Simulation summary

With r2SCAN, we obtain for an extra Ru atom in amorphous MgAl2O4 (charge +2, mean over cells' lowest sites) (remark: this method missed its lab check; a learned potential made the glass) a distance from Ru to its nearest neighbor of 2.04 angstrom.